Simulation summary

PBEsol gives the point defect Hg_Ga in ScCu2GaO4 (P-3m1, #164) (1 in 4) a substitution energy of 4.53 eV.
SevenNet-0 (machine-learned potential) predicts that the point defect Ga_Al (next to 8 Al, 1 Nb, 1 Ti and 2 W) in TiNbW2Al12 (Fmmm, #69) (1 in 24) (remark: doubtful: it relaxed to a cell whose proportions differ from the given one's by over 8%) has a substitution energy of 0.03 eV.
r2SCAN predicts that the point defect As_C in Si2GeC (P63mc, #186) (1 in 8) has a substitution energy of -0.47 eV.
PBEsol gives the point defect Au_Pd in orthorhombic PdSi (1 in 16) a substitution energy of 1.45 eV.
LDA gives the point defect Sb_Ge in SnGeSiN4 (Imma, #74) (1 in 4) (remark: doubtful: it includes the strain energy of another functional's geometry) a substitution energy of 3.34 eV.
SevenNet-0 (machine-learned potential) predicts that Be substituting for Cu in MgCuAs (P4/nmm) (1 in 8) has a substitution energy of 0.38 eV.
WC predicts that the point defect Cd_Al in In2GaAlO6 (P-6m2, #187) (1 in 4) (remark: doubtful: it includes the strain energy of another functional's geometry) has a substitution energy of 6.53 eV.
PET-MAD-S 1.6 (machine-learned potential) gives Mg substituting for Ti (site 2 of 2) in HfTi2TaSi8 (Pm) (1 in 4) a substitution energy of 2.77 eV.
BLYP+D3(BJ) predicts that Al substituting for Si (site 1 of 3) in Si3GeO8 (P1) (1 in 6) (remark: doubtful: it includes the strain energy of another functional's geometry) has a substitution energy of 1.52 eV.
r2SCAN gives the point defect Cd_In (site 2 of 2) in In2GaSb3 (P3m1, #156) (1 in 8) a substitution energy of 0.56 eV.
SCAN gives the point defect In_Si in beta-Si3N4 (1 in 12) (remark: doubtful: it includes the strain energy of another functional's geometry) a substitution energy of 6.23 eV.
PBE+D3(BJ) gives the point defect Bi_Se (site 3 of 4) in InGa3Se4 (P3m1, #156) (1 in 16) a substitution energy of 2.03 eV.
PET-MAD-S 1.6 (machine-learned potential) predicts that the point defect Te_As (site 4 of 4) in In3GaAs4 (R3m, #160) (1 in 16) has a substitution energy of -0.05 eV.
PET-OMat-S (machine-learned potential) gives Zn substituting for Ga in GaAlSbBi (P3m1) (under +0.75% of biaxial strain in the (0001) plane (on the ordered crystal's own axes), 1 in 9) a substitution energy of 0.14 eV.
PW91 gives the point defect Al_Si (site 1 of 4) in TiTaSi4 (C2, #5) (1 in 20) (remark: doubtful: it includes the strain energy of another functional's geometry) a substitution energy of -0.37 eV.
r2SCAN predicts that a vanadium-for-Hf substitution (site 1 of 2) in Hf2Si3C5 (Cm, #8) (1 in 6) has a substitution energy of 0.56 eV.